Computed values

formula & space group & system & theory & remark & VBM depth below vacuum [eV] \\
\hline
(100)-oriented PbPr₂Se₄ surface & I4̄2d, tetragonal & - & DFT (r2SCAN) & 4f levels left out & 5.07 \\
(100)-oriented K₂BaSnTe₄ surface & I4̄2m, tetragonal & - & DFT (r2SCAN) & - & 5.42 \\
(100)-oriented Sr₃SiO₅ surface & P4/ncc, tetragonal & - & DFT (r2SCAN) & - & 3.57 \\
(100)-oriented rock-salt SrO surface & Fm3̄m, cubic & - & DFT (r2SCAN) & - & 3.75 \\
Tl2Te3 & C2/c & (10-1) surface & r2SCAN+rVV10 & - & 4.82 \\
Sr2ZnWO6 & I4/m & (100) surface & DFT (r2SCAN) & - & 6.04 \\
(011)-oriented CdVO₃ surface & Pnma, orthorhombic & - & r2SCAN+rVV10 & - & 4.83 \\
(100)-oriented SrCu₂S₂ surface & I4₁/amd, tetragonal & - & DFT (r2SCAN) & - & 4.60 \\
Ca3ZnO4 & P63mc & (21-30) surface & DFT (r2SCAN) & - & 4.52 \\
(111)-oriented PdF2-type MgF₂ surface & - & - & DFT (r2SCAN) & - & 9.41 \\
SrMg3GeN4 & Cm & (010) surface & DFT (r2SCAN) & - & 3.85 \\
CaCd2P2 & P-3m1 & (0001) surface & DFT (r2SCAN) & - & 4.11 \\
(112̄0)-oriented Zn₃BeSe₄ surface & R3m, rhombohedral & - & DFT (r2SCAN) & - & 6.01 \\
(112̄0)-oriented HgGaSbTe surface & R3m, rhombohedral & - & r2SCAN+rVV10 & - & 4.91 \\
(112̄0)-oriented CdAl₄P₄Se surface & R3m, rhombohedral & - & DFT (r2SCAN) & - & 5.84 \\
(110)-oriented NaSrHfSbO₆ surface & F4̄3m, cubic & - & DFT (r2SCAN) & - & 6.70 \\
(110)-oriented aluminate sodalite Cd₄Al₆O₁₂Te surface & - & - & DFT (r2SCAN) & - & 5.35 \\
(001)-oriented SrAl₂SiO₃N₂ surface & P2₁2₁2₁, orthorhombic & - & DFT (r2SCAN) & - & 4.64 \\
(110)-oriented Al₂TeSe₂ surface & I4₁md, tetragonal & - & r2SCAN+rVV10 & - & 5.61 \\
(112̄0)-oriented CdInAsS surface & R3m, rhombohedral & - & r2SCAN+rVV10 & - & 5.50 \\
(21̄1)-oriented CuNi₃O₆ surface & P1̄, triclinic & - & DFT (r2SCAN) & - & 6.30 \\
(001)-oriented LuZnAsO surface & P4/nmm, tetragonal & - & DFT (r2SCAN) & - & 4.37 \\
BiAl2Se4 & P4/nnc & (100) surface & r2SCAN+rVV10 & - & 6.25 \\
(011̄2)-oriented Ba₃Er₄O₉ surface & R32, rhombohedral & - & DFT (r2SCAN) & 4f levels left out & 4.19 \\